First-principles data

At the GGA-PBEsol level, the TiN-gated HfO$_2$/SiO$_2$ bilayer (2.75 nm/0.4 nm) containing 2 cap-plane Al along with 3 O-plane and 4 contact-plane vacancies shows an interfacial separation energy of 7.69 J m-2.
At the PBE level, the CoSi$_2$–Si junction (type B, doping density N = 3 × 10²⁰ cm⁻³) shows an interfacial separation energy of 2.79 J m-2, a Fermi level depth in the slab's bands of 0.00 eV and a log₁₀(p-type contact resistivity ρ$_c$) of -8.98 Ω cm².